Calculations on the Rh-F pair (Rh on Cu's site and F on Cu's site) in Cu (space group Fm-3m) (108-site supercell, 2.93 Å apart, on lattice sites 2.53 Å apart, sharing no host neighbours) with r²SCAN (remark: this method missed its lab check on indium's pairs in Cu and Ag) yield an E_b (positive if bound) of -0.101 eV.
Calculations on a Ga atom (with a share of the trapped electrons; neighbours O at 1.87, 1.94 and 1.99 Å; nearest metal Ga at 2.57 Å; 1.54 Å from the defect) at an O vacancy (charge 0; the missing O was bonded to 1 In and 2 Ga; nearest metals Ga at 1.4 Å, Ga at 1.5 Å, In at 3.3 Å, In at 3.4 Å and Ga at 3.5 Å) in amorphous In-Ga-Zn oxide (In:Ga:Zn = 1:2:1) with r2SCAN ΔSCF (remark: not checked against measurements; a learned potential made the glass; includes a lasting rearrangement of the glass) yield a Ga 2p core-level shift (CLS) from the mean Ga binding energy in the pristine film of -0.32 eV.
Calculations on a Si atom (in H7NSi3; bonded to 2 H and N, and to O of the surface; one of 2 alike) of reacted trisilylamine (split into H8NSi3 (on Hf and O) and H (on Hf)) on clean (001) face of HfO2 in the monoclinic phase (adsorbate coverage of 0.95 per nm²) with HSE06 ΔSCF on r2SCAN+rVV10 geometries (remark: its lab check passed, but had no case like this; the surface is metastable, as it has a lower form; other products may be lower) yield a binding energy E_b of the silicon 2p3/2 level with respect to the vacuum level of the surface without adsorbates (calibrated to one measured line) of 107.02 eV.
Calculations on gaseous AlCl(NH2)2 (name: diamidochloroaluminium) with binary-encounter-Bethe (BEB) theory on G0W0 levels//ωB97X-D3(BJ) (remark: not checked against measurements) yield a k_ion (Maxwellian electrons, k_BT = 2 eV) of 2.8e-16 m³/s, a k_ion (Maxwellian electrons, k_BT = 3 eV) of 2.4e-15 m³/s, a k_ion (Maxwellian electrons, k_BT = 5 eV) of 1.6e-14 m³/s and a k_ion (Maxwellian electrons, k_BT = 10 eV) of 8.4e-14 m³/s.
With r²SCAN, we obtain for an In atom (bonded to 5 O at 2.10 to 2.19 Å) in a-InZnO (In:Zn = 1:5) (non-defective cell, melt-quench realization 4) (remark: such values missed their lab check, which had only other elements; a learned potential made the glass) a ¹¹⁵In quadrupolar coupling constant C_Q of 128 MHz and an electric-field-gradient (EFG) asymmetry η of 0.59.
Calculations on Al on Ga's site next to a vacancy of N in wurtzite GaN (space group P63mc) (net spin 1 μB at charge +2 and 0 μB at charge +1) with HSE06 (remark: one charge is never the lowest (negative U); the pair isn't bound at some charges; such values missed their lab check) yield a spectral width of the emission at T = 0 K (e⁻ capture, initial q = +2) of 0.43 eV.
With ωB97X-D3(BJ), we obtain for the gas-phase silylation Ru(EtCp)2 + SiH4 → Ru(EtCp)(SiH3) + EtCpH (EtCpH: 1-ethylcyclopentadiene) (remark: an atom bridges the metal and another atom in the product) a r(Ru–Si) for the bond formed in the first product of 2.24 angstrom, a Mayer bond order of the new Ru-Si bond in the first product of 1.09 and a Hirshfeld charge of Ru in the first product of 0.20 e.
With r2SCAN+rVV10, we obtain for a top Al atom (originally bonded to 6 F) carrying 3 dmae (the surface has 3 F fewer; dmae = 2-dimethylaminoethoxide) on 6-fold site of α-AlF3(01-12) (1.92 nm^2 surface supercell) (remark: a state may be metastable) a net Bader charge on the Al atom of 2.63 e, a sum of the Bader charges of the ligands of -2.39 e, an outward relaxation of the Al atom of -0.21 angstrom, a shortest Al–surface bond length of 1.80 angstrom and a number of bonds still linking the Al atom to the surface of 3.
Calculations on N_O + H near the interface of amorphous Al2O3 on amorphous InGaZn4O7 (2.2 angstroms inside the InGaZn4O7 (amorphous) from interface 1) with HSE06 (remark: one site in one model; includes a wider rearrangement of the stack; the passivant doesn't stay bonded at the defect; an unsure charge correction; not checked against measurements) yield a dissociation energy for release of a free H atom, defect charge q = +4 in both initial and final states of 3.07 eV.
With r2SCAN+rVV10, we obtain for the band of the bend of OH bonded to Si (mixed with the rock of CH3 bonded to Si; Si-O stretch of OH bonded to Si; 2 modes per cell) at the reacting site after the step O-H* + SiMe3(NMe2) → O-SiMe3* + HNMe2 on low-cristobalite SiO2(101) (single-silanol coverage: 4.9 nm⁻²) (supercell cross-section 1.6 nm²) (remark: such values missed their lab check in r2SCAN+rVV10; the product may have lower forms) an intensity-weighted ⟨ν̃_harm⟩ of 894 cm-1.
Calculations on Pca2_1 Hf0.5Zr0.5O2:(Gd,Ti) with 6.25% Gd and 3.12% Ti on the cation sublattice and 1.56% charge-compensating V_O on the O sublattice (zero stress, single Zr15Hf14Gd2TiO63 SQS, single domain, axis 1 ∥ long axis, axis 3 ∥ P (fluorite reference)) with PBEsol (remark: not checked against measurements) yield a C44 of 76 GPa, a C55 of 73 GPa and a C66 of 110 GPa.
Calculations on a Si atom (in Cl4Si2; bonded to 2 Cl and Si, and to O of the surface; one of 2 alike) of reacted Si2Cl6 (split into Cl4Si2 (on Cu and O) and 2 × Cl (on Cu)) on clean (111)-oriented Cu2O surface (adsorbate coverage of 0.81 per nm²) with r2SCAN ΔSCF on r2SCAN+rVV10 geometries (remark: not checked against measurements; another termination may be more stable; the surface is metastable, as it has a lower form; other products may be lower) yield a ΔBE_initial-state(Si 2p3/2) vs. Si bonded to 3 Cl and Si in Si2Cl6(g) of -0.49 eV.